Simulation summary

r2SCAN predicts that orthorhombic SrRhGa4 (Pmma, No. 51) has a superconducting gap Δ of 0.067 meV, a λL of 59 nm, a SC coherence length (ξ) of 1500 nm, a γ (with electron-phonon mass enhancement) of 5.3 mJ/(K² mol of formula units), an electronic density of states N(EF) for both spin directions of 0.26 per eV per atom and a ħΩ_p of 4.0 eV. r2SCAN gives rhombohedral Sc2S3 (R-3, No. 148) (at 300 K) a 100 × F_cubic/F_harmonic at classical thermal displacements of 18, a four-phonon percentage of the total scattering rate of heat-carrying phonons of 4 and a percentage contribution of tunneling to thermal conductivity of 4. HSE06 + spin-orbit coupling gives electrons in monoclinic K2LiVO4 (C2/m, No. 12) (remark: The electrons are so heavy that they may hop rather than move in bands, which the calculation assumes) an absolute Seebeck coefficient S(T = 900 K) at doping level N = 1e+18 cm⁻³ of -855 uV/K, an absolute Seebeck coefficient S(T = 900 K) at doping level N = 1e+19 cm⁻³ of -657 uV/K, an absolute Seebeck coefficient S(T = 900 K) at doping level N = 1e+20 cm⁻³ of -458 uV/K and an absolute Seebeck coefficient S(T = 900 K) at doping level N = 1e+21 cm⁻³ of -260 uV/K. r2SCAN+rVV10 predicts that orthorhombic Cs2AgNbSe4 (Fddd, No. 70) has an average frequency weighted by the Cs partial VDOS of 54 cm^-1, an average frequency weighted by the Ag partial VDOS of 88 cm^-1, an average frequency weighted by the Nb partial VDOS of 224 cm^-1 and an average frequency weighted by the Se partial VDOS of 132 cm^-1.